First-principles data

lone Ag ad-atom directly on TiN(100), with no layer in between, no reaction with the surface by r²SCAN+rVV10 (remark: this method missed its lab check) -> single-atom adsorption strength relative to the gas-phase atom (higher = more strongly bound) 1.57 eV
lone Sb adatom on H/Si(111) with every first-layer Si atom bearing one H, no reaction with the surface by rev-vdW-DF2 (remark: the same calculation in r2SCAN+rVV10 missed its lab check; rests on an intact structure that is metastable against reacting with the surface) -> single-atom adsorption strength relative to the gas-phase atom (higher = more strongly bound) 0.19 eV
isolated platinum atom adsorbed on pristine monoclinic HfO2(-111), no reaction with the surface by HSE06+D3(BJ)//r²SCAN+rVV10 (remark: the same calculation in r2SCAN+rVV10 missed its lab check; rests on an intact structure that is metastable against reacting with the surface; a lower structure may have been missed) -> single-atom adsorption strength relative to the gas-phase atom (higher = more strongly bound) 2.78 eV